Calculated properties

* CdAg$_2$SiSe$_2$S$_2$ (#42): r2SCAN meta-GGA E(VB) − E(VB−1) 0.60 eV
* C$_{24}$H$_{18}$N$_4$ (#2): r2SCAN+rVV10 effective mass of electrons 3.00 mₑ
* CsTlCo2Cl6 (C2/c): r2SCAN+U+rVV10 ΔH$_f$ -1.3 eV per atom
* BaLa$_2$Mg$_2$In$_2$ intermetallic (#166): r2SCAN meta-GGA real part of the dielectric constant at a wavelength of 633 nm -2.9, imaginary part of the dielectric function at 633 nm 23